{"compound": "reaction Ru(acac)* + H* → Ru* + Hacac* on Ru(10-15)", "system": "Hacac: acetylacetone (enol), acac: acetylacetonate", "method": "RPBE//rev-vdW-DF2", "remark": "this method puts whole depositions too far uphill", "reaction energy (each species adsorbed separately) [eV]": 0.41}